Q: What does r2SCAN+rVV10 give for a freestanding (011)-oriented nonpolar Pbcn ZrO2 thin film with a thickness of 5 cation layers (indexed on a 5.0 × 5.6 × 5.2 Å cell, bare) (remark: not checked against measurements; the Pbcn crystal isn't quite a minimum; it may have no barrier to the lower form; only metastable)?
A: The ECoN in cation layer 1 from the surface (mean of both sides) is 4.3, the ECoN in cation layer 2 from the surface (mean of both sides) is 5.4 and the ECoN in cation layer 3 from the surface (mean of both sides) is 5.6.

Task: estimate the r2SCAN+rVV10 result for an unsupported 8-cation-layer HfO2 (101) slab cleaved from the monoclinic P21/c phase (bare) (remark: not checked against measurements).
Answer: ECoN in cation layer 1 from the surface (mean of both sides) 4.8, ECoN in cation layer 2 from the surface (mean of both sides) 5.9, ECoN in cation layer 3 from the surface (mean of both sides) 6.7 and ECoN in cation layer 4 from the surface (mean of both sides) 6.6

Q: What does r2SCAN+rVV10 give for a freestanding (111)-oriented Hf0.5Zr0.5O2 thin film 2 cation layers thick, cut from the ferroelectric orthorhombic Pca2_1 phase (polar axis c, Hf and Zr in alternate planes, bare) (remark: not checked against measurements)?
A: The effective coordination number in cation layer 1, counted from the positively polarized surface is 5.6 and the effective coordination number in cation layer 2, counted from the positively polarized surface is 5.7.

Q: What does r2SCAN+rVV10 give for a (100) slab in vacuum with 8 cation layers cleaved from bulk θ-Al2O3 (space group C2/m) (indexed on a 11.8 × 2.9 × 5.6 Å cell, bare) (remark: not checked against measurements)?
A: The ECoN in cation layer 1 from the surface (mean of both sides) is 4.5, the ECoN in cation layer 2 from the surface (mean of both sides) is 4.9, the ECoN in cation layer 3 from the surface (mean of both sides) is 4.9 and the ECoN in cation layer 4 from the surface (mean of both sides) is 4.9.

Q: What does r2SCAN+rVV10 give for a freestanding anatase-phase (I41/amd) TiO2 nanosheet with (112) faces and 6 cation layers (with 2 H2O taken up on each face per 29 Å² cell) (remark: not checked against measurements)?
A: The ECoN in cation layer 1 from the surface (mean of both sides) is 5.1, the ECoN in cation layer 2 from the surface (mean of both sides) is 6.0 and the ECoN in cation layer 3 from the surface (mean of both sides) is 6.0.

Q: What does r2SCAN+rVV10 give for a free-standing (100) film of 5 cation layers cut from cubic (fluorite, Fm-3m) CeO2 (bare) (remark: not checked against measurements)?
A: The ECoN in cation layer 1 from the surface (mean of both sides) is 5.3, the ECoN in cation layer 2 from the surface (mean of both sides) is 7.4 and the ECoN in cation layer 3 from the surface (mean of both sides) is 7.7.

Q: What does r2SCAN+rVV10 give for a free-standing (110) film of 10 cation layers cut from rock salt (Fm-3m) MgO (2×2 cell, with 1 NH3 taken up on each face per 50 Å² cell) (remark: not checked against measurements)?
A: The ECoN in cation layer 1 from the surface (mean of both sides) is 4.2, the ECoN in cation layer 2 from the surface (mean of both sides) is 5.9, the ECoN in cation layer 3 from the surface (mean of both sides) is 6.0, the ECoN in cation layer 4 from the surface (mean of both sides) is 6.0 and the ECoN in cation layer 5 from the surface (mean of both sides) is 6.0.

Task: estimate the r2SCAN+rVV10 result for a substrate-free (001) film of beta-Ga2O3 (C2/m) made up of 6 cationic layers (indexed on a 12.2 × 3.0 × 5.8 Å cell, 2×1 cell, with 2 NH3 taken up on each face per 37 Å² cell) (remark: not checked against measurements; sensitive to the arrangement of H).
Answer: effective coordination number CN_eff for cation plane 1, starting from the termination with the higher vacuum level 4.9, effective coordination number CN_eff for cation plane 2, starting from the termination with the higher vacuum level 4.9, effective coordination number CN_eff for cation plane 3, starting from the termination with the higher vacuum level 4.9, effective coordination number CN_eff for cation plane 4, starting from the termination with the higher vacuum level 4.9, effective coordination number CN_eff for cation plane 5, starting from the termination with the higher vacuum level 4.9 and effective coordination number CN_eff for cation plane 6, starting from the termination with the higher vacuum level 4.9

Task: estimate the r2SCAN+rVV10 result for a (10-10) slab in vacuum with 6 cation layers cleaved from bulk wurtzite GaN (space group P6_3mc) (2×1 cell, with 3 HF taken up on each face per 33 Å² cell) (remark: not checked against measurements).
Answer: ECoN in cation layer 1 from the surface (mean of both sides) 4.0, ECoN in cation layer 2 from the surface (mean of both sides) 4.0 and ECoN in cation layer 3 from the surface (mean of both sides) 4.0

Q: What does r2SCAN+rVV10 give for a free-standing rutile (P42/mnm) GeO2(110) slab with 4 cation layers (2×1 cell, with 5 H2O taken up on each face per 36 Å² cell) (remark: not checked against measurements)?
A: The ECoN in cation layer 1 from the surface (mean of both sides) is 6.0 and the ECoN in cation layer 2 from the surface (mean of both sides) is 6.0.

Q: What does r2SCAN+rVV10 give for a (10-10) slab in vacuum with 8 cation layers cleaved from bulk wurtzite AlN (space group P6_3mc) (bare) (remark: not checked against measurements)?
A: The ECoN in cation layer 1 from the surface (mean of both sides) is 3.4, the ECoN in cation layer 2 from the surface (mean of both sides) is 4.0, the ECoN in cation layer 3 from the surface (mean of both sides) is 4.0 and the ECoN in cation layer 4 from the surface (mean of both sides) is 4.0.

Task: estimate the r2SCAN+rVV10 result for a free-standing (0001) film of 5 cation layers cut from wurtzite (P63mc) ZnO (bare, faces named by its polarization as cut) (remark: not checked against measurements; the film left that phase as it relaxed, and what it became depends on the search).
Answer: effective coordination number in cation layer 1, counted from the positively polarized surface 3.1, effective coordination number in cation layer 2, counted from the positively polarized surface 3.1, effective coordination number in cation layer 3, counted from the positively polarized surface 3.2, effective coordination number in cation layer 4, counted from the positively polarized surface 3.1 and effective coordination number in cation layer 5, counted from the positively polarized surface 3.1